Q: What does r2SCAN-D4/SMD//B3LYP-D4 give for the aqueous oxidation of the Si-Sb bond of SiH2(OH)-SbH2 (a cluster model of antimony-doped silicon) by H2O2 with HF (3 further explicit waters, etchant at 1 mol/L, its parts already together, one-step oxidation) (remark: this method missed its lab check)?
A: The ΔG of the reactant complex vs. separated reactants (25 °C) is 12.7 kJ mol⁻¹, the ΔG_TS relative to separated reactants, Si-O formation, Sb-O formation, Si-Sb scission, O-O scission and transfer of 3 H, 25 °C is 57.4 kJ mol⁻¹ and the relative Gibbs energy of the post-reaction complex (25 °C, separated reactants as zero) is -425.5 kJ mol⁻¹.

Q: What does HSE06 give for W on Cd's site in Mg3CdTe4 in P-43m (an ordered alloy)?
A: The zero-phonon transition energy for hole capture by the q = 0 defect is 1.39 eV, the relaxation energy for hole capture in charge state 0 is 0.30 eV, the ⟨ħω⟩ (h⁺ capture, initial q = 0) is 25 meV, the Huang–Rhys factor S (lower bound, hole capture, q = 0) is 12.2, the classical activation energy for non-radiative capture of a hole by the defect with charge 0 is 0.98 eV and the E_em (radiative h⁺ capture, initial charge 0) is 1.09 eV.